First-principles data

Calculations on InB₅N₃As₃ (space group Cm, no. 8) with PET-OMAD-S (machine-learned potential) yield a bulk modulus of 135 GPa. With PET-OMat-S (machine-learned potential), we obtain for Hg2CdSeTe2 (space group Imm2) a bulk modulus of 36 GPa. Calculations on Ca₂Hf₂SnCl₅ (space group Immm, no. 71) with PET-OMat-S (machine-learned potential) yield a bulk modulus of 48 GPa. With rVV10, we obtain for ordered GaTe₀.₂₅Se₀.₇₅ (space group P3m1, no. 156) a bulk modulus of 29 GPa. As measured, MgGeO3 (ilmenite, R-3) has a bulk modulus of 187 GPa (cubic-anvil XRD). Calculations on magnesium metagermanate (space group R32, no. 155) with MACE-MPA-0 (machine-learned potential) yield a bulk modulus of 165 GPa. Calculations on ordered Ga₀.₇₅Al₀.₂₅P₀.₅As₀.₅ (space group P4̄m2, no. 115) with SevenNet-l3i5 (machine-learned potential) yield a bulk modulus of 68 GPa. As measured, unstrained TiN (rock salt (B1), Fm-3m) has a bulk modulus of 288 GPa. With DFT (PBE), we obtain for titanium nitride (same cell size and shape as HfN) a bulk modulus of 103 GPa. With SevenNet-l3i5+D3(BJ) (machine-learned potential), we obtain for ordered In₀.₅Ga₀.₅AlO₃ (space group R3, no. 146) a bulk modulus of 204 GPa. When SiC (β, F-43m) is measured, the bulk modulus is 220 GPa. With SevenNet-l3i5 (machine-learned potential), we obtain for rock-salt SiC (space group Fm-3m) a bulk modulus of 304 GPa. Calculations on SrCdPCl (space group Pmm2) (on the lattice of CaCdPCl) with DFT (PBE) yield a bulk modulus of 54 GPa. Calculations on ordered Cd₀.₂₅Hg₀.₇₅Te (space group P4̄3m, no. 215) with AM05 yield a bulk modulus of 39 GPa. Calculations on SrGe₆N₈ (space group Imm2, no. 44) with MACE-MPA-0 (machine-learned potential) yield a bulk modulus of 82 GPa.